Computed values

| compound | case | method | remark | isotropic ¹¹⁵In hyperfine coupling [MHz] | principal ¹¹⁵In hyperfine value (smallest in size) [MHz] | principal ¹¹⁵In hyperfine value (middle in size) [MHz] | principal ¹¹⁵In hyperfine value (largest in size) [MHz] |
|---|---|---|---|---|---|---|---|
| low-density a-InGaZnO4 (ρ = 5.53 g/cm³) | In atom (neighbours O at 2.10, 2.11, 2.11, 2.19 and 2.21 Å; nearest metal Ga at 3.12 Å; 5.01 Å from the defect) at an O vacancy (charge +1; the missing O was bonded to 3 In and 1 Ga; nearest metals In at 1.7 Å, Ga at 2.0 Å, In at 2.5 Å, In at 2.5 Å and Zn at 3.3 Å) | r²SCAN | not checked against measurements; a learned potential made the glass; this method's Ga and In couplings were 30 to 70% too small in two measured radicals; the isotropic part lacks core polarization; this form is never the stable one in HSE06 | 146 | 143 | 143 | 152 |